Calculations on orthorhombic perovskite CsSrCl₃ with hybrid DFT (HSE06) yield a computed least direct gap of 6.81 eV.
With HSEsol, we obtain for PbSc₂S₄ in Pnma an energy of formation of -1.74 eV/atom.
With DFT (r2SCAN), we obtain for Y₅CAs₃ in P6₃/mcm an energy of formation of -1.24 eV/atom.
With DFT (r2SCAN), we obtain for UCm₂O₅ in R3̄m a largest atomic moment of 6.32 μB.
Calculations on BaSeF in C2/m with hybrid DFT (HSE06) yield a computed band gap of 2.94 eV.
Calculations on HgPd₂Se₃ in P3̄m1 with DFT (r2SCAN) yield an energy of formation of -0.37 eV/atom.
Calculations on Si₂O₄N in Cm with DFT (r2SCAN) yield an energy of formation of -2.58 eV/atom.
Calculations on LuAu₂Al in Fm3̄m with DFT (r2SCAN) yield a density of 13.21 g/cm³, an energy above competing phases of 60 meV/atom, a cohesive energy of 4.42 eV/atom and a states at Fermi level of 0.40 per eV per atom.